Simulation summary

| crystal | symmetry | case | functional | remark | result |
|---|---|---|---|---|---|
| C4H10Br2CuN10 | P-1 | pressure: 8 GPa | r2SCAN+D3(BJ) | - | hole mass (harmonic mean over directions) 2.664 m_e; largest spin moment on one atom 0.592 μB |
| C18H12P4 | P-1 | - | DFT-LDA | - | hole mass (harmonic mean over directions) 1.750 m_e |
| C5H5BrClN | Pca21 | pressure: 0.5 GPa | DFT-LDA | doubtful | hole mass (harmonic mean over directions) 3.790 m_e |
| Cl | I-43m | - | mBEEF | - | hole mass (harmonic mean over directions) 3.278 m_e |
| Lu8O8H7F | R3m | at 5 GPa | r2SCAN+SOC | - | hole mass (harmonic mean over directions) 1.264 m_e |
| PbHfO3 | P4mm | - | DFT-LDA | - | hole mass (harmonic mean over directions) 0.519 m_e |
| CdNiC2O6 | R-3 | - | HISS | - | hole mass (harmonic mean over directions) 1.589 m_e; largest spin moment on one atom 1.797 μB |
| NaSnF2Cl | P21/m | - | DFT-LDA | doubtful | hole mass (harmonic mean over directions) 1.594 m_e |
| Cd2Zn2Hg2S3Se3 | P1 | P1 atomic arrangement with 75% mixed pairs | DFT (PBEsol) | - | hole mass (harmonic mean over directions) 0.137 m_e; energy relative to the Cm order -12.24 meV/atom |
| PbV2O6 | P-31m | - | r2SCAN meta-GGA | - | hole mass (harmonic mean over directions) 0.596 m_e |
| C4H6O2 | Fdd2 | pressure: 4 GPa | optPBE-vdW | doubtful | hole mass (harmonic mean over directions) 3.676 m_e |
| MoWN4 | P-6m2 | - | DFT (PBEsol) | - | hole mass (harmonic mean over directions) 0.420 m_e |
| BaSrBi4O12 | C2/m | - | optPBE-vdW | doubtful | hole mass (harmonic mean over directions) 4.122 m_e |
| natrochalcite-type RbH3Cu2S2O10 | - | at the lattice parameters of KH3Cu2S2O10 | r2SCAN meta-GGA | doubtful | hole mass (harmonic mean over directions) 2.973 m_e |
| C16H6F4N2O2 | P21/c | at 4 GPa | r2SCAN+D3(BJ)-ATM | doubtful | hole mass (harmonic mean over directions) 3.059 m_e |
| Ba2Ag4Sn2SeS5Te2 | P1 | - | vdW-DF | - | hole mass (harmonic mean over directions) 0.497 m_e |
| Cs2H2Te | C2/c | +2% biaxial strain in the (010) plane | r2SCAN+rVV10 | doubtful | hole mass (harmonic mean over directions) 2.080 m_e |
| AgGaS2 | P3m1 | +3% [11-20] uniaxial strain, lateral dimensions fixed | DFT (PBEsol) | doubtful | hole mass (harmonic mean over directions) 0.559 m_e |
| Sr3CdSb2O9 | P-3m1 | - | r2SCAN meta-GGA | doubtful | hole mass (harmonic mean over directions) 0.880 m_e |
| Al2CS | I-42d | - | TASK | doubtful | hole mass (harmonic mean over directions) 0.566 m_e |
| Ba2PdTe | R-3m | - | r2SCAN meta-GGA | - | hole mass (harmonic mean over directions) 0.259 m_e; shear modulus (Hill average) 15.91 GPa; Young's modulus (Hill average) 40.49 GPa; elastic constant C11 49.03 GPa; elastic constant C12 17.66 GPa |
| CdHg3PbSe5 | Imm2 | - | r2SCAN meta-GGA | doubtful | hole mass (harmonic mean over directions) 0.176 m_e |
| Sc2VPO8 | I-4m2 | pressure: 3 GPa | AM05 | - | hole mass (harmonic mean over directions) 4.164 m_e |
| Bi4S3Te3 | Cm | +3% (0001) biaxial strain | r2SCAN+D3(BJ) | - | hole mass (harmonic mean over directions) 1.724 m_e; energy relative to the unstrained cell 13.76 meV/atom; mean in-plane stress, positive in tension 2.369 GPa |
| K2Ga2IBr5 | P1 | - | DFT-LDA | - | hole mass (harmonic mean over directions) 0.641 m_e |
| Rb2KCu3Sb2 | R-3m | - | r2SCAN meta-GGA | - | hole mass (harmonic mean over directions) 0.812 m_e |
| C14H8S6 | P21/c | pressure: 3 GPa | PBEsol+D3(BJ) | - | hole mass (harmonic mean over directions) 1.834 m_e |
| PbI2 | - | sheet, -1% biaxial strain in its plane | rSCAN | - | hole mass (harmonic mean over directions) 1.187 m_e; energy relative to the unstrained cell 0.783 meV/atom; mean in-plane stress, positive in tension -0.205 N/m |
| Pb4H6Cl10Si4 | P-1 | pressure: 4.5 GPa | r2SCAN+D3(BJ) | - | hole mass (harmonic mean over directions) 0.544 m_e |
| NaSeO4 | P-1 | - | r2SCAN+rVV10 | doubtful | hole mass (harmonic mean over directions) 8.318 m_e |
| Cs2AlGaS4 | C2 | - | DFT-LDA | doubtful | hole mass (harmonic mean over directions) 2.081 m_e |
| C16H4Cl4N4 | P-1 | -0.5% (010) biaxial strain | r2SCAN+D3(BJ)-ATM | doubtful | hole mass (harmonic mean over directions) 1.531 m_e |